First-principles data

r2SCAN+U run on Cs2Cu3ZrF12 (space group #166) finished: formation energy = -2.79 eV/atom
r2SCAN+rVV10 run on C15H9NO3 (space group P-1) finished: formation energy = -0.15 eV/atom
r2SCAN run on V5Mo4Cr (space group P4/mmm) finished: formation energy = -0.08 eV/atom
r2SCAN run on Zr5IrCu4 (space group #123) finished: formation energy = -0.28 eV/atom
r2SCAN run on Rb5ScO4 (space group #59) finished: formation energy = -1.85 eV/atom
r2SCAN+rVV10 run on K2CaCu2Br6 (space group #12) finished: formation energy = -1.42 eV/atom
r2SCAN+rVV10 run on C12H17NO5S (space group #2) finished: formation energy = -0.34 eV/atom
r2SCAN+rVV10 run on KYCdBr6 (space group #163) finished: formation energy = -1.73 eV/atom
r2SCAN run on Na2EuF6 (space group #38) finished: formation energy = -3.08 eV/atom
r2SCAN run on Zr3Cu2AuAl3 (space group #189) finished: formation energy = -0.54 eV/atom
r2SCAN+rVV10 run on CsSrAsS4 (space group #11) finished: formation energy = -1.24 eV/atom
r2SCAN+U run on Ba2MnO4 (space group #139) finished: formation energy = -2.62 eV/atom
r2SCAN run on MgIr8 (space group I4/mmm) finished: formation energy = -0.04 eV/atom
r2SCAN+U+rVV10 run on Mn2IBr2F (space group P3m1) finished: formation energy = -1.46 eV/atom
r2SCAN run on PrMnB4 (space group Pbam) finished: formation energy = -0.47 eV/atom
r2SCAN run on VNiAs (space group P-62m) finished: formation energy = -0.49 eV/atom
r2SCAN run on TiMn2B2 (space group I4/mmm) finished: formation energy = -0.46 eV/atom
r2SCAN run on TiRhPdGa (space group #119) finished: formation energy = -0.81 eV/atom
r2SCAN+rVV10 run on Y8Bi3SbTe4 (space group #166) finished: formation energy = -1.41 eV/atom
r2SCAN run on NbNiRh (space group #38) finished: formation energy = -0.36 eV/atom
r2SCAN run on PtCuGa (space group #156) finished: formation energy = -0.37 eV/atom
r2SCAN run on mu-Nb6Co7 (space group #166) finished: formation energy = -0.08 eV/atom
r2SCAN run on RbWSbO6 (space group #46) finished: formation energy = -2.08 eV/atom
r2SCAN run on ScTi4Ir5 (space group #123) finished: formation energy = -0.96 eV/atom